| formula | space group | method | result |
|---|---|---|---|
| tolovkite (IrSbS) | P213 | r²SCAN+D4 | net moment 0.00 μB/atom |
| YSc2Al9 intermetallic | Cmmm | phonons alone in r²SCAN, at 300 K | mean free path of electrons at 300 K in r2SCAN, with any correction for spin-orbit coupling 20.6 nm; phonon-limited resistivity at 300 K 7.40 μΩ cm |